DFT results

We ran r²SCAN+rVV10 on InCdPSe in R3m and found that its average electron effective mass is 0.09 m₀.

We ran r²SCAN+rVV10 on MnKP in P4/nmm and found that its average electron effective mass is 1.50 m₀.

When MnNaCsCl₆ in P312 is calculated with r²SCAN+U+rVV10, the average electron effective mass is 9.60 m₀.

We ran r²SCAN+rVV10 on TcTlHBr₆ in P1 and found that its average electron effective mass is 7.40 m₀.

We ran r²SCAN on BaCe2CuS5 in I4/mcm and found that its average electron effective mass is 12.00 m₀.

We ran r²SCAN+U on U₃YBa₄O₁₂ in C2/m and found that its average electron effective mass is 5.00 m₀.

When BaLaMnNbO6 in P1 is calculated with r²SCAN+U, the average electron effective mass is 3.20 m₀.

We ran r²SCAN+rVV10 on TaS4 in C2/c and found that its average electron effective mass is 0.63 m₀.

When Sr₂AtO₆H in P1 is calculated with r²SCAN, the average electron effective mass is 0.85 m₀.

When Pu₂CuTlS₄ in Cmcm is calculated with r²SCAN, the average electron effective mass is 4.60 m₀.

When TlRb₄Cl₅ in I4/m is calculated with r²SCAN+rVV10, the average electron effective mass is 0.76 m₀.

When YSr₂SbO₆ in R3̄ is calculated with r²SCAN, the average electron effective mass is 0.44 m₀.

When LiCa2IO6 in R-3 is calculated with r²SCAN, the average electron effective mass is 0.95 m₀.

We ran r²SCAN+U on CrCuAsO₆ in P4₂nm and found that its average electron effective mass is 1.20 m₀.

We ran r²SCAN on Mo₆ZrCs₈O₂₄ in C2/m and found that its average electron effective mass is 13.00 m₀.

When ZnTeF6 in R-3 is calculated with r²SCAN, the average electron effective mass is 1.00 m₀.

When Cu₉SbAs₂S₁₂ in I4̄2m is calculated with HSE06+SOC, the average electron effective mass is 0.52 m₀.

We ran r²SCAN+rVV10 on C10H17N7O2 in P-1 and found that its average electron effective mass is 34.00 m₀.

When InNiNb in F4̄3m is calculated with r²SCAN, the average electron effective mass is 0.43 m₀.

We ran r²SCAN+U+rVV10 on CrTlGe₂Cl₈ in P3̄ and found that its average electron effective mass is 3.70 m₀.

When TlCsSeO₄ in I4̄ is calculated with r²SCAN+rVV10, the average electron effective mass is 2.10 m₀.

When Pa₂Tl₃LiSe₆ in C2/m is calculated with r²SCAN+rVV10, the average electron effective mass is 2.00 m₀.

When C₁₈H₁₅Cl₂N₃O₂ in P1̄ is calculated with r²SCAN+rVV10, the average electron effective mass is 9.80 m₀.

We ran r²SCAN+U on SnHfCrO₆ in P3̄1c and found that its average electron effective mass is 1.60 m₀.

When BaOsO5 in Imm2 is calculated with r²SCAN, the average electron effective mass is 3.90 m₀.

We ran r²SCAN+U on La3Co2ScO9 in P-3m1 and found that its average electron effective mass is 1.00 m₀.

We ran r²SCAN on AcBa₂TlF₈ in I4̄m2 and found that its average electron effective mass is 1.50 m₀.

We ran r²SCAN+rVV10 on KFrSe₅ in Cm and found that its average electron effective mass is 0.47 m₀.

When PdSiSeS₂ in C2/m is calculated with r²SCAN+rVV10, the average electron effective mass is 0.55 m₀.

When C5H6N2OS in P21/c is calculated with r²SCAN+rVV10, the average electron effective mass is 3.50 m₀.

We ran r²SCAN+U on MoSnCrO₆ in P4₂nm and found that its average electron effective mass is 4.50 m₀.

When In₂Ba₃O₅Cl₂ in I4/mmm is calculated with r²SCAN, the average electron effective mass is 0.34 m₀.